Computed values

Crystal, Symmetry, System, Functional, Calculated direct band gap [eV]
CdZrO₃ (cadmium zirconate), "R3c, #161", -, B3LYP, 4.651
RuFeS₄, "P2/m, #10", +1.5% isotropic strain within the (010) plane, HSE06 hybrid DFT, 2.274